First-principles data

At the r2SCAN meta-GGA level, a neutral Pd monovacancy (site 4 of 5) in MnPd14W (space group P4/mmm, #123) (supercell size: 32 atoms) shows a mean outward shift of the defect site's first shell of neighbours of -0.060 Å and a largest shift of a host atom of 0.091 Å.